Relaxed structures from a DFT study of C on Si's site next to C on Si's site in Si3N4 (P63/m)

They can include metastable forms and reference structures, such as a clean host or a free molecule. Learned potentials proposed many of the starting structures, and made any amorphous part.

A periodic cell (C2N96Si70, charge -4), relaxed in HSE06:
168
Lattice="0 -13.173 0 11.4082 -6.5865 0 -3.8027 6.5865 11.6245" pbc="T T T"
N 3.984 -2.324 0.509
N 8.657 -15.402 0.744
Si 5.461 -14.664 0.711
Si 10.005 -14.318 0.732
N 5.25 -12.944 0.733
N 8.954 -11.221 0.736
Si -0.217 -10.462 0.744
Si 7.384 -10.499 0.738
N 7.609 -8.788 0.747
N -0.017 -8.748 0.724
N 4.818 -8.716 0.724
Si 1.584 -8.1 0.734
Si 9.226 -8.131 0.725
Si 6.251 -7.744 0.733
N 1.391 -6.387 0.733
N 9.029 -6.388 0.729
N 5.181 -4.714 0.732
Si 3.584 -3.975 0.713
N 0.973 -2.327 0.715
N 1.4 -11.02 0.773
Si 0.241 -2.675 2.113
N 10.387 -17.576 2.19
Si 7.823 -15.868 2.191
N 6.254 -15.137 2.18
N 9.954 -13.384 2.179
Si 5.137 -12.011 2.186
Si 2.228 -11.657 2.201
Si 9.81 -11.652 2.192
N 6.565 -10.983 2.189
N 3.815 -10.913 2.175
Si 4.014 -9.225 2.179
N 10.013 -8.578 2.198
N 2.435 -8.513 2.188
N 6.223 -6.808 2.197
Si 1.361 -5.428 2.184
Si 8.997 -5.44 2.179
Si 6.017 -5.09 2.184
N 2.806 -4.459 2.184
N 7.606 -4.408 2.178
N 2.505 -13.25 2.29
N -0.021 -4.424 2.251
Si 2.41 -1.112 3.534
N 8.624 -15.37 3.639
Si 5.387 -14.69 3.623
Si 10.005 -14.32 3.642
N 5.257 -12.96 3.641
N 8.962 -11.213 3.643
Si -0.207 -10.478 3.645
Si 7.389 -10.503 3.636
N -0.013 -8.763 3.627
N 4.814 -8.734 3.642
Si 1.583 -8.101 3.642
Si 9.204 -8.114 3.631
Si 6.233 -7.745 3.65
N 1.41 -6.383 3.641
N 9.015 -6.381 3.636
N 5.177 -4.623 3.63
Si 3.587 -3.898 3.62
N 1.023 -2.188 3.622
N 3.808 -2.196 3.587
N 1.38 -11.115 3.658
N 7.603 -8.785 3.661
Si 5.185 -12.019 5.086
Si 2.205 -11.679 5.065
N 3.802 -10.983 5.081
N 6.571 -10.977 5.093
Si 4.002 -9.268 5.082
N 2.426 -8.549 5.094
N -1.434 -6.804 5.072
N 6.192 -6.784 5.093
Si 1.374 -5.428 5.086
Si 8.984 -5.424 5.085
Si -1.599 -5.084 5.105
Si 6.012 -5.055 5.086
N -0.005 -4.393 5.107
N 2.779 -4.406 5.073
N 7.602 -4.388 5.068
Si 0.222 -2.672 5.059
Si 7.825 -2.665 5.114
N -1.371 -1.962 5.086
N 6.226 -1.977 5.076
N 2.389 -0.22 5.091
N -1.019 2.179 5.09
N 8.626 -15.358 6.549
N 5.224 -12.972 6.536
N 1.383 -11.213 6.536
N 8.981 -11.115 6.517
Si -0.203 -10.492 6.545
Si 7.398 -10.476 6.534
N 4.821 -8.771 6.531
Si 9.199 -8.101 6.532
Si 6.212 -7.732 6.544
N 1.449 -6.372 6.532
N 9.011 -6.38 6.527
N 5.156 -4.625 6.53
Si 3.575 -3.913 6.532
N 1.013 -2.163 6.53
N 3.799 -2.203 6.513
Si 5.395 -1.534 6.535
Si 2.422 -1.162 6.512
N 0.005 -8.785 6.57
N 7.595 -8.757 6.551
Si 1.58 -8.098 6.55
Si -1.394 -7.697 6.628
N -1.299 -6.666 7.875
N 7.586 -4.421 7.918
Si 5.196 -12.029 7.99
N 3.806 -10.995 7.983
N 6.581 -10.984 7.985
Si 4.019 -9.282 7.984
N 2.452 -8.549 7.989
N 6.151 -6.791 7.992
Si 1.33 -5.425 7.987
Si -1.576 -5.072 7.971
Si 6.008 -5.056 7.986
N 2.762 -4.402 7.982
N 0.009 -4.33 8.009
Si 0.214 -2.643 7.986
N 6.207 -1.996 7.97
N -1.366 -1.926 7.986
N 2.423 -0.228 7.977
Si -2.439 1.162 7.985
Si 2.216 1.488 7.979
N -0.994 2.128 7.981
Si 7.846 -2.671 8.058
Si 7.389 -10.461 9.432
N 4.854 -8.812 9.427
N 7.588 -8.746 9.447
Si 6.204 -7.73 9.443
N 1.446 -6.359 9.441
N 5.15 -4.634 9.438
N -2.405 -4.436 9.401
Si 3.579 -3.912 9.433
N 3.806 -2.203 9.428
N 1.016 -2.133 9.447
Si -2.217 -1.513 9.438
Si 5.422 -1.546 9.444
Si 2.447 -1.159 9.437
N -2.413 0.201 9.435
N 5.229 0.198 9.441
N 1.381 1.872 9.434
Si 1.658 -8.077 9.461
Si -0.214 2.61 9.453
N -2.831 4.262 9.456
N 0.182 -8.912 9.658
Si 5.206 -12.032 10.897
N 3.814 -10.99 10.895
N 6.598 -10.986 10.9
Si 4.056 -9.276 10.899
C -0.266 -8.373 10.895
N 2.572 -8.439 10.898
C -1.189 -7.444 10.896
N 6.118 -6.808 10.899
N -1.935 -6.525 10.899
Si 1.377 -5.428 10.899
Si 5.996 -5.07 10.9
Si -1.656 -4.861 10.899
N 7.562 -4.461 10.896
N 0.003 -4.369 10.902
N 2.768 -4.383 10.898
Si 0.222 -2.65 10.897
N -1.374 -1.956 10.898
N 6.192 -2.009 10.897
N 2.449 -0.225 10.898
Si -2.464 1.151 10.897
Si 2.225 1.488 10.895
N -0.999 2.074 10.895
Si -3.546 3.904 10.898

A periodic cell (C2N96Si70, charge -3, net moment 1 μB), relaxed in HSE06:
168
Lattice="0 -13.173 0 11.4082 -6.5865 0 -3.8027 6.5865 11.6245" pbc="T T T"
N 1.069 -2.173 0.531
N 3.967 -2.349 0.595
N 8.647 -15.373 0.745
Si 5.464 -14.683 0.741
Si 10.018 -14.311 0.737
N 5.23 -12.97 0.737
N 8.96 -11.206 0.726
Si -0.199 -10.469 0.746
Si 7.378 -10.501 0.734
N -0.015 -8.751 0.731
N 4.813 -8.752 0.717
N 7.605 -8.786 0.739
Si 1.59 -8.116 0.736
Si 9.205 -8.115 0.704
Si 6.228 -7.751 0.726
N 1.391 -6.393 0.739
N 9.023 -6.383 0.718
N 5.204 -4.73 0.74
Si 3.629 -4.028 0.738
N 1.418 -11.02 0.783
N 10.081 -8.531 2.142
N 0.035 -4.326 2.132
Si 0.318 -2.58 2.071
N 10.393 -17.571 2.192
Si 7.833 -15.867 2.191
N 6.254 -15.153 2.196
N 9.998 -13.344 2.175
Si 5.139 -12.017 2.189
Si 2.225 -11.65 2.213
Si 9.846 -11.605 2.17
N 6.576 -10.999 2.186
N 3.819 -10.923 2.193
Si 4.018 -9.234 2.187
N 2.444 -8.509 2.196
N 6.221 -6.819 2.194
Si 1.373 -5.419 2.177
Si 9.009 -5.435 2.174
Si 6.036 -5.101 2.195
N 2.811 -4.447 2.192
N 7.617 -4.408 2.178
N 2.482 -13.257 2.304
N 8.63 -15.352 3.629
Si 5.395 -14.688 3.635
Si 10.014 -14.299 3.638
N 5.254 -12.961 3.644
N 9.002 -11.183 3.626
Si 7.407 -10.505 3.627
N -0.013 -8.753 3.629
N 7.633 -8.786 3.628
N 4.826 -8.741 3.65
Si 1.582 -8.093 3.642
Si 9.233 -8.109 3.605
Si 6.248 -7.753 3.648
N 1.393 -6.367 3.633
N 9.028 -6.382 3.626
N 5.182 -4.628 3.63
Si 3.599 -3.894 3.634
N 1.052 -2.162 3.594
N 3.818 -2.191 3.616
Si 2.447 -1.086 3.576
N 1.382 -11.11 3.671
Si -0.206 -10.47 3.65
Si 0.232 -2.668 5.042
Si 5.187 -12.01 5.085
Si 2.204 -11.662 5.084
N 3.802 -10.973 5.093
N 6.586 -10.98 5.083
Si 3.997 -9.257 5.089
N 2.42 -8.537 5.1
N -1.434 -6.792 5.072
N 6.201 -6.791 5.093
Si 1.378 -5.425 5.088
Si 8.989 -5.425 5.081
Si -1.591 -5.072 5.105
Si 6.014 -5.062 5.088
N 0.004 -4.385 5.075
N 2.78 -4.401 5.077
N 7.603 -4.391 5.058
Si 7.827 -2.666 5.095
N -1.356 -1.955 5.066
N 6.228 -1.977 5.081
N 2.393 -0.205 5.116
N -1.023 2.186 5.094
N 8.621 -15.359 6.528
N 5.214 -12.965 6.535
N 1.369 -11.205 6.548
N 8.987 -11.118 6.523
Si 7.403 -10.48 6.534
N 7.594 -8.759 6.535
Si 9.201 -8.103 6.521
Si 6.205 -7.739 6.546
N 1.444 -6.372 6.535
N 9.028 -6.378 6.527
N 5.15 -4.631 6.529
Si 3.57 -3.912 6.541
N 1.011 -2.17 6.522
N 3.791 -2.198 6.53
Si 5.386 -1.526 6.53
Si 2.412 -1.154 6.534
Si -0.215 -10.486 6.554
N -0.009 -8.782 6.574
N 4.793 -8.754 6.551
Si 1.563 -8.098 6.558
Si -1.402 -7.695 6.621
N -1.306 -6.692 7.888
N 7.575 -4.431 7.909
Si 5.185 -12.017 7.987
N 3.788 -10.989 7.995
N 6.577 -10.982 7.985
Si 3.983 -9.272 8.002
N 2.38 -8.576 8.027
N 6.158 -6.801 7.996
Si 1.319 -5.435 7.996
Si -1.585 -5.101 7.985
Si 5.999 -5.071 7.981
N 2.755 -4.414 7.988
N -0.004 -4.346 8.002
Si 0.204 -2.66 7.981
Si 7.827 -2.682 8.005
N 6.199 -1.994 7.963
N -1.374 -1.938 7.982
N 2.382 -0.218 8.001
Si -2.438 1.164 7.986
Si 2.19 1.506 7.997
N -1.009 2.164 8.007
Si 7.402 -10.493 9.441
N 4.83 -8.794 9.434
N 7.595 -8.771 9.442
Si 6.209 -7.75 9.441
N -2.423 -4.551 9.437
N 5.146 -4.636 9.436
Si 3.566 -3.918 9.436
N 3.789 -2.205 9.43
Si -2.217 -1.52 9.438
Si 5.394 -1.536 9.421
Si 2.414 -1.172 9.444
N -2.419 0.201 9.437
N 5.219 0.203 9.438
N -2.837 4.234 9.407
Si 1.584 -8.084 9.499
N 1.426 -6.369 9.458
N 1.002 -2.176 9.453
N 1.359 1.954 9.452
Si -0.255 2.677 9.488
N 0.023 -8.804 9.813
Si 7.772 -2.745 10.764
Si 5.204 -12.02 10.893
N 3.812 -10.982 10.896
N 6.595 -10.983 10.908
Si 4.042 -9.265 10.904
N 2.526 -8.474 10.911
N 6.136 -6.814 10.893
Si 1.362 -5.438 10.909
Si -1.692 -5.062 10.929
Si 5.974 -5.09 10.894
N 7.554 -4.466 10.92
N -0.042 -4.436 10.911
N 2.759 -4.396 10.903
Si 0.189 -2.709 10.898
N -1.376 -1.954 10.896
N 6.179 -2.014 10.878
N 2.419 -0.222 10.892
Si -2.457 1.13 10.904
Si 2.226 1.497 10.889
N -1.012 2.081 10.928
C -0.496 -8.422 11.09
N -2.096 -6.669 11.149
C -1.803 5.336 11.445

A periodic cell (C2N96Si70, charge -2), relaxed in HSE06:
168
Lattice="0 -13.173 0 11.4082 -6.5865 0 -3.8027 6.5865 11.6245" pbc="T T T"
C 2.435 -1.678 0.038
N 1.165 -2.204 0.623
N 3.655 -2.216 0.633
N 8.583 -15.325 0.72
Si 5.266 -14.693 0.717
Si 10.023 -14.347 0.721
N 5.22 -12.972 0.73
N 1.375 -11.3 0.709
N 8.975 -11.201 0.721
Si -0.18 -10.547 0.717
Si 7.385 -10.501 0.732
N -0.005 -8.814 0.72
N 4.82 -8.771 0.716
N 7.617 -8.78 0.73
Si 1.583 -8.127 0.727
Si 9.216 -8.1 0.723
Si 6.223 -7.748 0.725
N 1.384 -6.403 0.732
N 8.999 -6.375 0.719
N 5.162 -4.613 0.732
Si 3.56 -3.949 0.719
N 10.112 -8.523 2.147
N 0.031 -4.346 2.144
Si 0.342 -2.611 2.138
N 10.392 -17.588 2.175
Si 7.767 -15.837 2.164
N 6.151 -15.179 2.155
N 10.009 -13.363 2.151
Si 5.142 -12.026 2.185
Si 2.228 -11.716 2.204
Si 9.844 -11.625 2.168
N 6.576 -11 2.179
N 3.805 -10.944 2.18
Si 4.016 -9.255 2.182
N 2.429 -8.545 2.18
N 6.192 -6.795 2.177
Si 1.375 -5.436 2.181
Si 8.986 -5.422 2.173
Si 6.005 -5.069 2.182
N 2.794 -4.439 2.191
N 7.595 -4.389 2.171
N 2.508 -13.312 2.311
N 8.593 -15.335 3.606
Si 5.385 -14.694 3.643
Si 10.007 -14.313 3.608
N 5.261 -12.966 3.646
N 9 -11.183 3.617
N 1.381 -11.142 3.649
Si -0.205 -10.489 3.629
Si 7.404 -10.5 3.622
N -0.021 -8.77 3.61
N 7.634 -8.777 3.613
N 4.829 -8.748 3.64
Si 1.578 -8.111 3.633
Si 9.239 -8.106 3.609
Si 6.242 -7.742 3.635
N 1.405 -6.381 3.634
N 9.012 -6.381 3.621
N 5.177 -4.627 3.638
Si 3.594 -3.903 3.643
N 1.064 -2.177 3.64
Si 2.459 -1.104 3.611
N 3.816 -2.207 3.668
N -1.424 -6.788 5.035
Si 5.195 -12.015 5.087
Si 2.213 -11.666 5.076
N 3.811 -10.976 5.093
N 6.589 -10.977 5.081
Si 4.008 -9.258 5.087
N 2.427 -8.551 5.084
N 6.199 -6.788 5.087
Si 1.388 -5.433 5.091
Si 8.989 -5.431 5.078
Si -1.588 -5.068 5.091
Si 6.02 -5.061 5.088
N 0.011 -4.39 5.081
N 2.796 -4.414 5.096
N 7.611 -4.389 5.081
Si 0.238 -2.673 5.075
Si 7.832 -2.668 5.093
N -1.351 -1.952 5.076
N 6.244 -1.97 5.096
N 2.413 -0.21 5.134
N -1.022 2.173 5.078
N 8.664 -15.352 6.525
N 5.23 -12.965 6.546
N 1.374 -11.213 6.539
N 8.991 -11.128 6.519
Si -0.207 -10.494 6.528
Si 7.405 -10.483 6.534
N 0.003 -8.793 6.506
N 7.592 -8.763 6.533
Si 1.572 -8.109 6.539
Si 9.197 -8.11 6.527
Si 6.211 -7.728 6.546
N 1.447 -6.382 6.534
N 9.004 -6.381 6.53
N 5.194 -4.61 6.548
N 1.034 -2.177 6.544
N 4.788 -8.733 6.557
Si -1.354 -7.689 6.555
Si 3.596 -3.914 6.554
N 3.833 -2.198 6.581
Si 5.433 -1.52 6.562
Si 2.439 -1.157 6.556
N -1.311 -6.726 7.856
Si 5.187 -12.007 7.991
N 3.794 -10.974 7.996
N 6.591 -10.992 7.988
Si 3.963 -9.249 8.004
N 2.347 -8.591 8.021
N 6.211 -6.775 7.999
Si 1.337 -5.441 7.994
Si -1.577 -5.128 7.965
Si 6.043 -5.037 8.002
N 0 -4.361 8
N 2.774 -4.42 7.997
N 7.636 -4.347 8.02
Si 0.216 -2.672 7.992
Si 7.947 -2.61 8.03
N -1.371 -1.956 7.985
N 6.308 -1.941 8.024
N 2.392 -0.211 8.016
Si -2.427 1.151 7.987
Si 2.202 1.515 7.989
N -1.01 2.145 7.981
Si 7.426 -10.545 9.448
N 7.602 -8.812 9.437
N 4.781 -8.735 9.446
Si 6.221 -7.76 9.437
N 1.414 -6.387 9.448
N 5.172 -4.617 9.445
Si 3.582 -3.915 9.443
Si -2.217 -1.54 9.438
Si 5.413 -1.514 9.448
N -2.42 0.184 9.434
N 5.201 0.213 9.447
N 1.361 1.974 9.443
N -0.148 -8.803 9.537
Si 1.463 -8.108 9.459
N -2.428 -4.711 9.461
N 1.017 -2.188 9.462
N 3.815 -2.195 9.455
Si 2.42 -1.162 9.46
Si -0.242 2.637 9.451
N -2.638 4.382 9.546
C -1.368 -8.264 10.131
Si 5.168 -12.003 10.895
N 3.785 -10.958 10.896
N 6.581 -11.007 10.894
Si 3.954 -9.228 10.896
N 2.346 -8.57 10.9
N -1.348 -7.039 10.896
N 6.19 -6.815 10.891
Si 1.378 -5.453 10.901
Si -1.595 -5.261 10.897
Si 5.99 -5.091 10.896
N -0.029 -4.457 10.901
N 2.775 -4.409 10.9
N 7.576 -4.43 10.895
Si 0.19 -2.732 10.9
Si 7.815 -2.723 10.897
N -1.38 -1.984 10.895
N 6.25 -1.97 10.898
N 2.392 -0.198 10.906
Si -2.454 1.115 10.896
Si 2.199 1.53 10.899
N -1.031 2.091 10.898

A periodic cell (C2N96Si70), relaxed in HSE06:
168
Lattice="0 -13.173 0 11.4082 -6.5865 0 -3.8027 6.5865 11.6245" pbc="T T T"
N 8.611 -15.329 0.691
Si 2.491 -14.282 0.733
Si 10.014 -14.329 0.709
N 1.371 -11.188 0.734
N 9.013 -11.184 0.719
Si -0.232 -10.513 0.734
Si 7.408 -10.512 0.722
N -0.02 -8.801 0.722
N 4.83 -8.772 0.733
N 7.614 -8.789 0.723
Si 1.578 -8.168 0.721
Si 9.203 -8.1 0.73
Si 6.232 -7.752 0.724
N 1.367 -6.446 0.723
N 8.993 -6.376 0.743
N 4.985 -4.702 0.725
C 3.632 -4.573 0.729
N 1.104 -2.183 0.722
N 5.281 -13.041 0.806
N 4.015 -15.048 0.917
C 5.123 -14.457 1.09
N 2.94 -4.564 1.953
Si 7.694 -15.748 2.08
N 6.093 -15.003 2.081
Si 1.382 -5.465 2.129
N 7.525 -4.331 2.123
N 10.36 -17.579 2.195
N 2.346 -13.353 2.201
N 10 -13.367 2.163
Si 5.2 -12.011 2.212
Si 2.201 -11.634 2.193
Si 9.84 -11.642 2.174
N 3.808 -10.979 2.189
N 6.601 -10.992 2.186
Si 4.015 -9.265 2.183
N 2.418 -8.579 2.179
N 10.058 -8.541 2.176
N 6.186 -6.786 2.172
Si 8.932 -5.39 2.177
Si 5.979 -5.071 2.186
N 0.043 -4.381 2.162
Si 0.24 -2.657 2.161
Si 3.618 -3.921 3.541
N 8.532 -15.303 3.57
Si 5.341 -14.67 3.62
Si 9.977 -14.326 3.607
N 1.359 -11.181 3.646
N 8.997 -11.188 3.625
Si 7.407 -10.489 3.635
N -0.036 -8.771 3.632
N 4.817 -8.754 3.633
N 7.614 -8.77 3.624
Si 1.57 -8.112 3.622
Si 9.204 -8.082 3.626
Si 6.225 -7.74 3.632
N 1.429 -6.372 3.598
N 8.982 -6.354 3.632
N 5.179 -4.618 3.628
N 1.022 -2.193 3.63
N 3.76 -2.21 3.617
Si 2.398 -1.144 3.636
N 5.176 -12.95 3.664
Si -0.233 -10.49 3.651
N 2.789 -4.418 5.007
Si 7.785 -2.66 5.05
Si 5.172 -12.001 5.107
Si 2.195 -11.645 5.096
N 3.787 -10.965 5.1
N 6.59 -10.993 5.086
Si 3.997 -9.248 5.086
N 2.407 -8.552 5.072
N -1.43 -6.798 5.071
N 6.196 -6.79 5.082
Si 1.381 -5.431 5.063
Si 8.978 -5.419 5.1
Si -1.594 -5.071 5.084
Si 6.014 -5.068 5.086
N -0.004 -4.395 5.076
N 7.596 -4.381 5.071
Si 0.204 -2.68 5.082
N 6.193 -1.975 5.061
N -1.369 -1.945 5.082
N 2.377 -0.202 5.092
N -1.031 2.189 5.12
N 8.602 -15.345 6.513
N 5.208 -12.966 6.547
N 8.985 -11.203 6.539
Si 7.399 -10.498 6.543
N 4.813 -8.756 6.531
N 7.61 -8.779 6.537
Si 1.583 -8.103 6.537
Si 9.201 -8.097 6.544
Si -1.396 -7.744 6.53
Si 6.22 -7.745 6.536
N 1.404 -6.375 6.518
N 5.17 -4.62 6.528
Si 3.581 -3.918 6.501
N 1.02 -2.192 6.535
N 3.793 -2.202 6.528
Si 5.382 -1.521 6.533
Si 2.414 -1.161 6.539
N 1.357 -11.214 6.555
Si -0.22 -10.493 6.591
N -0.014 -8.78 6.559
N 9.021 -6.368 6.558
Si 5.185 -12.019 8.003
N 3.802 -10.982 7.998
N 6.597 -11.007 7.995
Si 4 -9.254 7.993
N 2.411 -8.563 7.966
N -1.413 -6.802 7.99
N 6.208 -6.79 7.984
Si 1.378 -5.452 7.996
Si -1.591 -5.074 7.997
Si 6.013 -5.068 7.983
N 0 -4.401 7.997
N 2.786 -4.427 7.972
N 7.607 -4.394 7.991
Si 0.217 -2.689 7.994
Si 7.814 -2.677 7.98
N -1.36 -1.962 7.992
N 6.226 -1.976 7.985
N 2.393 -0.219 7.995
Si -2.413 1.161 8.021
Si 2.217 1.508 7.99
N -1.013 2.182 8.081
N 4.879 -8.804 9.414
N 7.63 -8.778 9.446
Si 6.237 -7.751 9.433
Si -1.371 -7.748 9.449
N 1.393 -6.413 9.439
N -2.419 -4.607 9.449
N 5.191 -4.609 9.441
Si 3.587 -3.934 9.441
Si 5.398 -1.531 9.448
N 1.376 1.928 9.444
N -2.776 4.4 9.435
Si 7.397 -10.495 9.45
N -0.015 -8.81 9.538
Si 1.624 -8.154 9.495
N 1.028 -2.199 9.451
N 3.803 -2.211 9.458
Si -2.186 -1.529 9.454
Si 2.423 -1.164 9.451
N -2.349 0.213 9.479
N 5.209 0.194 9.45
Si -0.163 2.659 9.549
N 2.459 -8.645 10.809
Si 5.176 -12.028 10.904
N 3.798 -10.998 10.927
N 6.587 -11.017 10.898
Si 3.976 -9.246 10.854
N -1.428 -6.783 10.888
N 6.22 -6.785 10.881
Si 1.399 -5.528 10.922
Si -1.588 -5.063 10.904
Si 6.04 -5.062 10.887
N 2.791 -4.46 10.906
N 0.029 -4.437 10.933
N 7.651 -4.381 10.902
Si 0.234 -2.719 10.907
N -1.357 -2.006 10.903
N 6.254 -1.961 10.907
N 2.38 -0.204 10.906
Si -2.418 1.124 10.947
Si 2.214 1.532 10.881
Si -3.559 3.932 10.905
N -0.863 2.031 11.138

A periodic cell (C2N96Si70, charge +1, net moment 1 μB), relaxed in HSE06:
168
Lattice="0 -13.173 0 11.4082 -6.5865 0 -3.8027 6.5865 11.6245" pbc="T T T"
N 8.61 -15.33 0.693
Si 2.491 -14.284 0.732
Si 10.024 -14.321 0.714
N 1.362 -11.198 0.733
N 9.011 -11.185 0.722
Si -0.236 -10.513 0.739
Si 7.407 -10.515 0.725
N -0.023 -8.803 0.722
N 4.827 -8.779 0.731
N 7.615 -8.794 0.723
Si 1.577 -8.17 0.718
Si 9.203 -8.104 0.734
Si 6.23 -7.766 0.73
N 1.361 -6.448 0.721
N 8.985 -6.378 0.747
N 4.988 -4.699 0.719
C 3.628 -4.58 0.728
N 1.112 -2.187 0.723
N 5.286 -13.033 0.818
N 4.042 -15.048 0.898
C 5.12 -14.426 1.126
N 2.941 -4.566 1.946
Si 7.699 -15.748 2.099
N 6.101 -14.99 2.085
Si 1.377 -5.466 2.125
N 7.524 -4.328 2.122
N 10.356 -17.576 2.197
N 2.361 -13.358 2.198
N 9.997 -13.367 2.165
Si 5.202 -11.999 2.226
Si 2.199 -11.638 2.193
Si 9.838 -11.639 2.178
N 3.804 -10.979 2.189
N 6.601 -10.988 2.191
Si 4.012 -9.266 2.183
N 2.416 -8.581 2.173
N 10.06 -8.539 2.177
N 6.185 -6.788 2.168
Si 8.932 -5.391 2.183
Si 5.98 -5.074 2.188
N 0.042 -4.38 2.161
Si 0.241 -2.656 2.163
Si 3.621 -3.923 3.54
N 8.535 -15.302 3.577
Si 5.343 -14.667 3.632
Si 9.981 -14.323 3.612
N 1.357 -11.187 3.645
N 8.996 -11.188 3.629
Si 7.408 -10.486 3.64
N -0.035 -8.771 3.632
N 4.818 -8.754 3.63
N 7.615 -8.768 3.625
Si 1.569 -8.11 3.611
Si 9.205 -8.082 3.628
Si 6.226 -7.74 3.633
N 1.429 -6.371 3.593
N 8.98 -6.353 3.634
N 5.181 -4.617 3.626
N 1.024 -2.193 3.631
N 3.763 -2.21 3.606
Si 2.399 -1.146 3.637
N 5.177 -12.949 3.67
Si -0.233 -10.491 3.653
N 2.79 -4.416 5.004
Si 5.173 -11.999 5.113
Si 2.195 -11.646 5.095
N 3.786 -10.964 5.105
N 6.588 -10.989 5.09
Si 3.999 -9.249 5.079
N 2.408 -8.554 5.058
N -1.428 -6.797 5.075
N 6.195 -6.788 5.081
Si 1.38 -5.426 5.055
Si 8.977 -5.419 5.102
Si -1.595 -5.07 5.087
Si 6.014 -5.066 5.087
N -0.005 -4.394 5.077
N 7.596 -4.38 5.071
Si 0.203 -2.678 5.083
Si 7.786 -2.661 5.056
N 6.194 -1.974 5.067
N -1.37 -1.945 5.083
N 2.378 -0.202 5.092
N -1.031 2.189 5.122
N 8.603 -15.346 6.518
N 8.981 -11.208 6.544
Si 7.397 -10.496 6.545
N 4.811 -8.752 6.529
N 7.608 -8.778 6.54
Si 1.575 -8.1 6.504
Si 9.2 -8.097 6.543
Si -1.399 -7.744 6.531
Si 6.223 -7.741 6.533
N 1.404 -6.374 6.51
N 5.17 -4.616 6.527
Si 3.582 -3.915 6.498
N 1.018 -2.193 6.537
N 3.791 -2.198 6.529
Si 5.381 -1.519 6.538
Si 2.41 -1.16 6.539
N 5.205 -12.965 6.553
N 1.36 -11.211 6.558
Si -0.22 -10.496 6.59
N -0.016 -8.78 6.564
N 9.019 -6.368 6.559
N 2.403 -8.567 7.938
Si 5.185 -12.02 8.006
N 3.802 -10.977 8.01
N 6.587 -10.998 7.999
Si 3.997 -9.256 7.976
N -1.405 -6.807 7.996
N 6.203 -6.787 7.984
Si 1.38 -5.441 7.981
Si -1.595 -5.077 7.999
Si 6.011 -5.063 7.982
N -0.003 -4.405 8
N 2.787 -4.426 7.969
N 7.606 -4.394 7.992
Si 0.211 -2.69 7.991
Si 7.812 -2.678 7.982
N -1.367 -1.967 7.992
N 6.227 -1.972 7.99
N 2.387 -0.217 8
Si -2.418 1.158 8.02
Si 2.219 1.508 7.989
N -1.011 2.177 8.084
N 4.847 -8.771 9.42
N 7.618 -8.779 9.449
Si 1.575 -8.132 9.399
Si 6.244 -7.733 9.434
N 1.407 -6.411 9.434
N 5.189 -4.611 9.442
Si 3.586 -3.938 9.441
N 1.025 -2.207 9.449
Si 2.42 -1.18 9.444
N -2.77 4.393 9.439
Si 7.393 -10.497 9.452
Si -1.381 -7.747 9.453
N -2.429 -4.616 9.453
N 3.803 -2.216 9.458
Si -2.192 -1.532 9.452
Si 5.397 -1.534 9.452
N -2.356 0.209 9.478
N 5.198 0.194 9.455
N 1.391 1.956 9.456
N -0.008 -8.82 9.559
Si -0.172 2.639 9.551
N 2.533 -8.555 10.735
N 3.768 -11.009 10.938
N 6.559 -10.998 10.9
Si 4.059 -9.31 10.864
N -1.416 -6.786 10.889
N 6.217 -6.782 10.885
Si 1.393 -5.519 10.928
Si -1.593 -5.065 10.906
Si 6.037 -5.056 10.89
N 2.789 -4.466 10.907
N 0.023 -4.44 10.931
N 7.648 -4.381 10.903
Si 0.229 -2.72 10.905
N -1.363 -2.012 10.899
N 6.257 -1.958 10.91
N 2.374 -0.228 10.905
Si -2.428 1.118 10.945
Si 5.172 1.132 10.911
Si 2.192 1.479 10.886
Si -3.559 3.929 10.909
N -0.863 2.021 11.135
